Computed values

* H interstitial near the amorphous HfO2/monolayer MoS2 interface, host a-HfO2, depth from interface 2: 5.4 Å, bonded neighbors: 1 O at q = +1, 3 Hf at q = -1: TASK (remark: one site in one model; one charge is only metastable; the same calculation in HSE06 missed its lab check) energy separation from the monolayer MoS2 VBM up to the (+1/-1) transition level 2.80 eV
* H grain boundary diffusion along the Σ9 (221)[1-10] symmetric tilt boundary in fcc Rh: RPBE (remark: the same calculation in r2SCAN missed its lab check) E_seg relative to the most stable bulk Rh site (negative = bound) -0.27 eV
* AlN(0001), with NH2 on three in four of the top Al atoms and NH3 on the rest, carrying the product of N-H* + Mo(NtBu)2(NMe2)2 → N-Mo(NtBu)2(NMe2)* + HNMe2, reaction Mo(NtBu)2(NMe2)* + H2 → MoH(NtBu)2* + HNMe2, A = 1.00 nm², P = 10 Pa: transition-state theory on rev-vdW-DF2//r2SCAN+rVV10 (remark: not checked against measurements; the polar slab has an unscreened field; the precursor's own reaction is doubtful; the reference surface relaxed to a lower form) common logarithm of the rate coefficient for the reverse process (per second) at 250 °C 0.6, lg of the reactive collision probability at the surface at 250 °C -18.8
* the gas-phase dissociative ionization e⁻ + AlH(NCO) → AlH⁺ + NCO + 2 e⁻: ωB97M-V//ωB97X-D3(BJ) (remark: not checked against measurements) thermodynamic energy threshold E_thr at 0 K 11.84 eV
* interstitial Rh in organosilicate glass (SiCOH) with a methyl-to-Si ratio of 1, charge: 0, configurational average over supercells: DFT (r2SCAN) (remark: the glass is a bond-switching model) Bader charge of Rh in the initial state of the migration -0.24 e, initial-state total magnetic moment for migration 1 Bohr magnetons, d_NN(Rh) in the initial state of migration 2.03 angstrom, distortion energy of the amorphous matrix in the initial state of migration 4.10 eV
* non-crystalline In-Zn oxide of metal composition In:Zn = 2:1, metal with a share of the trapped electrons at an O vacancy holding one H (charge -1; with two electrons trapped on metals): r2SCAN ΔSCF (remark: not checked against measurements; a learned potential made the glass; most sites may ionize in a larger cell; some sites aren't minima in HSE06; most sites include a lasting rearrangement of the glass; most sites are probably less stable than at charge +1) 1σ width of the In 3d core-level shift (CLS) distribution for the 4 sites where that species is In 0.10 eV
* Ta adatom on CuAl2-structured Ta2Si(101) with mixed Si–Ta termination, ideal surface with the energetically preferred termination: DFT (PBEsol) (remark: the same calculation in r2SCAN missed its lab check on pure metals' adatoms; its lowest form is Ta on Si's site plus Si adatom; a lower path may exist; this ideal face wouldn't be stable in equilibrium) E_m⊥, migration barrier perpendicular to the [-1-11] direction 2.69 eV, activation energy for diffusion perpendicular to [-1-11] (formation + migration), stoichiometric crystal at 300 °C 2.95 eV, migration barrier across [-1-11] relative to the lowest metastable state on the path 2.50 eV
* adlayer of cymene on Ru(10-11), 1.59 nm² cell, cymene: p-cymene: optB88-vdW//rev-vdW-DF2 (remark: not checked against measurements; a forced packing, past saturation) average binding energy per adsorbate at 2.5 per nm², with negative meaning bound -1.65 eV
* the gas-phase dissociation Ru(MeCp)(dmpd) → Ru(dmpd) + MeCp, dmpd: 2,4-dimethylpentadienyl: B2GP-PLYP-D3(BJ)//ωB97X-D3(BJ) (remark: not checked against measurements) BDE at 0 K 5.75 eV
* the aqueous equilibrium [Ag(H2O)5]⁺ + C3H4N2 ⇌ [Ag(C3H4N2)(H2O)2]⁺ + 3 H2O, ligand, in any protonation state: imidazole: ωB97M-V/SMD//B3LYP-D4 with no outer waters (remark: this method missed its lab check; the method's mean absolute error on like measurements is 8.1 log units; a structure keeps a stray imaginary mode) lg K for complex formation at 25 °C 5.5, standard reaction free energy ΔG° at 25 °C -31.3 kJ/mol
* conversion of H2O2 and Ge(SiH3)4 to H2O and Ge(SiH3)3(OSiH3) in an aqueous medium, un-ionized molecules at 1 M in pure water, without explicit solvation: LC-ωPBE-D3(BJ)/SMD//B3LYP-D4 (remark: checked against only a few measurements) Gibbs free energy of reaction at 25 °C -391.3 kJ/mol
* bare W(110) surface, surface W atom (bonded to 10 W, and to N and Ta of the adsorbate; 0.1 Å above the adsorbate-free surface's top heavy atom) beside reacted Ta(NMe2)5 (split into C8H24N4Ta (on W) and C2H6N (on W)), surface coverage 0.88 nm⁻²: RPBE ΔSCF on r2SCAN+rVV10 geometries (remark: its lab check passed, but had no case like this; other products may be lower) W 4f7/2 binding energy (referenced to the Fermi level, calibrated to one measured line) 31.17 eV, W 4f7/2 CLS relative to the substrate component -0.22 eV
* the aqueous cleavage of the Sc-O bond of ScF2(H2O)-OSc(OH)2(H2O) (a cluster model of Sc2O3) by HF, 3 further explicit waters, etchant at 1 mol/L, a path on which the metal first binds the new group: ωB97M-V/C-PCM//B3LYP-D4 (remark: this method missed its lab check; in ωB97M-V/SMD it lies below a neighboring minimum, so is no barrier from that side; includes the metal's uptake of water; the metal may hold too few waters; forms with a further bridge, which can be much lower, were left out) G(TS2) − G(separated reactants) for the Sc–O bond-breaking step at 25 °C -92.7 kJ/mol
* (101) face of alpha-cristobalite SiO2 carrying 4.9 hydroxyls per square nanometre as single silanols, surface O atom (bonded to H and Si, and to La of the adsorbate; 0.1 Å above the adsorbate-free surface's top heavy atom) beside intact adsorbed LaCp3, surface coverage 0.61 nm⁻²: PBEsol ΔSCF on r2SCAN+rVV10 geometries (remark: its lab check passed, but had no case like this) O 1s binding energy (referenced to the vacuum level of the adsorbate-free surface, calibrated to one measured line) 538.66 eV, O 1s CLS relative to the substrate component 0.72 eV
* InGaZnO4 in the amorphous phase, Ga atom (bonded to 4 O at 1.83 to 1.93 Å), sample 8, generated by quenching, no defect introduced: HSE06 on r2SCAN geometries (remark: such values missed their lab check; a learned potential made the glass) nuclear quadrupole coupling constant C_Q of ⁷¹Ga 22.3 MHz
* aqueous half-reaction [MoO3Cl2(H2O)]²⁻ + H⁺ + e⁻ ⇌ [MoO2Cl2(OH)]²⁻ + H2O: r2SCAN-D4/SMD//B3LYP-D4 with no outer waters (remark: the same calculation in ωB97M-V/SMD missed its lab check; the method's mean absolute error on like measurements is 0.26 V) standard potential E° vs. SHE -0.24 V
* dimerized Si(100) slab (2×1 reconstruction, one terminal H per dimer atom), band of the scissor of CH2 bonded to two C (mixed with the antisymmetric deformation of CH3 bonded to C; one mode per cell) at the reacting site after the step Si-H* + Si(nPr)Cl3 → Si-Si(nPr)Cl2* + HCl, 1.2 nm² surface cell: rev-vdW-DF2 (remark: the product may have lower forms) harmonic vibrational wavenumber ν̃ 1427 cm-1
* gaseous Te(SiMe3)2, name: bis(trimethylsilyl)tellurium: r2SCAN-D4//ωB97X-D3(BJ) (remark: not checked against measurements) vertical ionization energy 7.55 eV, adiabatic ionization energy (AIE) 7.24 eV
* isolated neutral Mn–Pt atom pair, lowest state identified, atoms colliding head-on, vs. initial relative kinetic energy: scalar-relativistic CCSD(T) (remark: not checked against measurements; lacks spin-orbit coupling, which matters here) minimum internuclear distance at a collision energy of 10 eV 1.543 angstrom, minimum internuclear distance at a collision energy of 30 eV 1.329 angstrom, minimum internuclear distance at a collision energy of 100 eV 1.080 angstrom
* Mo(OH)Cl4 adsorbed on Si-terminated hexagonal MoSi2(10-11): rev-vdW-DF2 (remark: the surface itself rearranges) adsorbate net charge from Bader charge analysis -1.88 e, ΔΦ (after minus before adsorption) at one adsorbate per 1.07 nm² 0.23 eV, largest harmonic frequency of the adsorbed species 3460 cm-1
* α-Al2O3 (R-3c), C on O's site: DD-RSH-CAM (remark: a further charge may be stable) most positive stable charge state 4 e, minimum stable charge state -2 e
* aqueous oxidation of the Ge-Si bond of GeH-Si at a corner of a ten-atom cage cut from silicon and capped with H, as on a (111) face, with Si elsewhere (a cluster model of SiGe) by H2O2, 3 more waters included explicitly, 1 mol dm⁻³ etchant, oxidation proceeds stepwise: r2SCAN-D4/SMD//B3LYP-D4 (remark: this method missed its lab check; ωB97M-V's barriers for Ge and SiGe are far above those from measured etch rates) maximum Gibbs energy rise from the reactants or any minimum to a later transition state at 25 °C 80.6 kJ/mol, log10 k (Eyring, per bond, k in s⁻¹, 25 °C, 1 M etchant) -1.3
* AlN with 33.3% cation-site In doping in the layered-hexagonal (h-BN-type) phase, layers held planar, ε_xx = ε_yy = +1% referred to the wurtzite phase's (0001) plane, one SQS realization, Al32In16N48: r2SCAN+rVV10 average effective coordination number of Al 3.4, average bond distance of Al to its bonded neighbors 1.847 angstrom, average effective coordination number of In 3.7, average bond distance of In to its bonded neighbors 2.072 angstrom, average effective coordination number of N 3.2, average bond distance of N to its bonded neighbors 1.888 angstrom
* isolated neutral Ti–Te atom pair, for the lowest state found, signed by the polarity of the tellurium end: scalar-relativistic r2SCAN μ at 1.2 Å separation -0.85 D, μ at 1.3 Å separation -0.56 D, μ at 1.4 Å separation -0.58 D, μ at 1.5 Å separation -1.09 D, μ at 1.6 Å separation -2.19 D, μ at 1.8 Å separation -3.69 D
* gas-phase reaction Si(NMe2)3(OH) → Si(NMe2)3 + OH: PBE0-D3(BJ) Si-O bond length to the leaving ligand in the reactant 1.655 angstrom, total Wiberg-Mayer bond order to the dissociating ligand 0.75, k_rel (relaxed force constant) of the bond undergoing dissociation 435 N/m, q_Bader(LG), reactant (LG = leaving group) -0.83 e, vertical electronic dissociation energy (unrelaxed fragments) 552 kJ/mol
* silicon carbide (P63mc, No. 186), Li occupying an interstitial site at a (3,1)-type single Shockley fault lying in the (0001) plane, 4H polytype, Zhdanov symbol read towards the Si-terminated face, charge state q = +1: DFT (r2SCAN) net Bader charge on Li at the most stable site in or next to the fault 0.81 e, nearest-neighbor distance of Li at the lowest-energy site in or adjacent to the fault 1.888 angstrom, net atomic charge of Li from Bader analysis, far from the fault 0.81 e, shortest interatomic distance to Li at a site far from the fault 1.888 angstrom
* zinc blende SiGe, fluorine-hydrogen pair (F_{i}–H_{i}), an ordered alloy, charge 0, C3v symmetry, local vibrational mode: the highest of 5, mainly a stretch of Ge-H: DFT (r2SCAN) fraction of the mode's kinetic energy localized on the defect's H atom 0.99, displacement angle θ relative to ⟨111⟩ (defect H) 0 °
* polar orthorhombic Hf0.5Zr0.5O2 (space group 29) with cation-site Y at 6.25% and compensating O vacancies on 1.56% of the O sublattice, (001) film, biaxial strain ε = -1%, one Hf15Zr15Y2O63 quasirandom cell, lowest-lying unconstrained +P to −P path found, 32 f.u.: r2SCAN+rVV10 (remark: not checked against measurements) energy barrier to polarisation reversal, ΔE_b 32.2 meV per formula unit
* Si dangling bond back-bonded to two Si and one O near the SiO2/Si(001) interface, 1.2 Å into the Si from interface 1, total charge 0, reaction: Si-H + H2O → Si-OH + H2: DFT (r2SCAN) (remark: one path at one site in one model; not checked against measurements) relative energy of the initial configuration (zero: neutral passivated defect alone + gaseous H2O) -0.45 eV, E(TS) w.r.t. isolated passivated site (q = 0) + gas-phase H2O 0.86 eV
* isolated neutral Zn–Re atom pair, putative electronic ground state: scalar-relativistic r2SCAN highest occupied molecular orbital (HOMO) energy at r = 2.4 Å -3.66 eV, highest occupied molecular orbital (HOMO) energy at r = 2.6 Å -4.20 eV
* P42/nmc HfO2 with 50 cation% Zr layered plane by plane into adjacent cation planes normal to the polar phase's c-axis, supercell of Hf16Zr16O64, σ_ij = 0 for all components: r2SCAN+rVV10 (remark: not checked against measurements) K_VRH 202 GPa, shear modulus G (VRH) 76 GPa
* GaH⁻ + H dissociation channel of electron attachment to an isolated GaH2 molecule: B2GP-PLYP-D3(BJ)//ωB97X-D3(BJ) (remark: not checked against measurements) thermodynamic energy threshold E_thr at 0 K 1.57 eV